Calculated properties

Sr3BiI3 [Pm-3m]
functional: r2SCAN+rVV10
volume: 42.5 Å³/atom

Mn2RhSi [I-4m2]
functional: DFT (r2SCAN)
states at the Fermi level per eV per atom of its element (Mn 3d): 0.56
states at the Fermi level per eV per atom of its element (Rh 4d): 0.39
states at the Fermi level per eV per atom of its element (Si 3p): 0.29

α-KNO₃
functional: DFT (r2SCAN)
hole mass (along b): 3.8 m_e
hole mass (along c): 6.2 m_e
hole mass (along a): 42 m_e

WMoC2 [Imm2]
functional: DFT (r2SCAN)
calculated band gap with spin-orbit coupling: 0.00 eV
observed: WMoC2 (hexagonal, P-6m2): band gap 0 eV (a metal, no gap)

Sr₂AmTaO₆ (strontium americium tantalum oxide) [P2₁/c, monoclinic]
functional: DFT (r2SCAN)
net moment: 0.60 μB/atom

SnAuAgBaSe₄ [C2, monoclinic]
functional: r2SCAN+rVV10
bulk modulus: 34 GPa

AgZnBr3 [C2/m]
functional: r2SCAN+rVV10
hole density of states mass: 4.6 m_e
effective density of valence states at 300 K: 2.5e+20 per cm³
distance to the next valence band: 0.00 eV

Tl₂InMoF₆ (thallium indium molybdenum fluoride) [Pmmn, orthorhombic]
functional: r2SCAN+U
magnetisation: 0.17 T

Mo-Cr-Ga compound MoCr₂Ga [P4₂/mmc, tetragonal]
functional: DFT (r2SCAN)
states at the Fermi level: 0.51 per eV per atom

Rb₃ZrF₇ (rubidium zirconium fluoride) [Cm, monoclinic]
functional: DFT (r2SCAN)
electron mass (along b): 0.62 m_e
electron mass (at 4° from c): 0.63 m_e
electron mass (at 4° from the normal to the bc plane): 0.71 m_e

CaNiAuSi₂ (calcium nickel gold silicide) [I4̄m2, tetragonal]
functional: DFT (r2SCAN)
nearest neighbours (Si–Si): 2.38 Å
nearest neighbours (Au–Si): 2.44 Å
nearest neighbours (Ni–Si): 2.44 Å
nearest neighbours (Ca–Si): 3.16 Å

CaPtAl4Ge2 [R-3m]
functional: DFT (r2SCAN)
bulk modulus: 79 GPa

CsAuBr₂ (cesium gold bromide) [R3̄m, rhombohedral]
functional: r2SCAN+rVV10
mean electron mass: 0.70 m_e

La-Au compound La₃Au₂ [C2/m, monoclinic]
functional: DFT (r2SCAN)
nearest neighbours (Au–Au): 2.92 Å
nearest neighbours (La–Au): 3.00 Å

Ti-Co-In compound Ti₃Co₂In [P4/mmm, tetragonal]
functional: DFT (r2SCAN)
mean interband ε2 from 800 to 2500 nm: 42

Sc-In-Sn compound Sc₄In₃Sn [Pmma, orthorhombic]
functional: DFT (r2SCAN)
states at Fermi level with spin-orbit coupling: 0.61 per eV per atom